* La3Zn8In3 (space group C2/m), substitutional gallium on the indium site (8-fold site), 1 out of 6: LDA (remark: doubtful: it includes the strain energy of another functional's geometry) ΔE_sub -0.05 eV